Calculated properties

- ordered Hf$_{0.5}$Zr$_{0.5}$O$_{2}$ in Pc, fluorine substitutional on oxygen neighboring a titanium substitutional on hafnium ($\mathrm{F_{O}}$–$\mathrm{Ti_{Hf}}$), ordered alloy, lowest-energy configuration for each charge state: DFT-r2SCAN (remark: its two charges lie on unlike sites or axes; not checked against measurements) (0/+) thermodynamic transition level above the valence band edge 2.96 eV, pressure coefficient of the (+1/0) charge transition level with respect to the valence band edge 14 meV/GPa, pressure coefficient of E$_{C}$ − ε(+1/0) -1 meV/GPa
- cubic ordered Ga$_{0.75}$Al$_{0.25}$P in P$\bar{4}$3m, interstitial zinc ($\mathrm{Zn_{i}}$), chemically ordered alloy: r²SCAN with HSE06 band edges (remark: a lower state may be missing; the guest may have taken a host atom's site) (0/2+) thermodynamic transition level above the valence band edge 1.27 eV, (0/2+) thermodynamic transition level below the conduction band edge 1.02 eV
- alpha-Al$_{2}$O$_{3}$, zinc substitutional on aluminum neighboring a zinc substitutional on aluminum ($\mathrm{Zn_{Al}}$–$\mathrm{Zn_{Al}}$), lowest-energy configuration for each charge state: DFT-HSE06 (remark: its two charges lie on unlike sites or axes; not checked against measurements) acceptor ionization energy (-/0) 1.01 eV, pressure coefficient of the (0/-1) charge transition level with respect to the valence band edge -1 meV/GPa, pressure coefficient of E$_{C}$ − ε(0/-1) 52 meV/GPa
- zinc-blende ZnS, tellurium substitutional on sulfur ($\mathrm{Te_{S}}$): r²SCAN with HSE06 band edges + a polaron self-interaction correction (remark: may be too deep; the host's gap may be too narrow) (0/+) thermodynamic transition level above the valence band edge 0.25 eV, donor ionization energy (0/+) 3.13 eV